Within r2SCAN+rVV10, monoclinic (P21/c) ZrO2 with La on 12.5% of the cation sites and W on 6.25% of the cation sites (stress-free, one quasi-random Zr26La4W2O64 cell) (remark: the monoclinic phase is strongly distorted) is found to have a cell angle beta of 96.6 deg and a cell volume per cation of 36.66 Å3.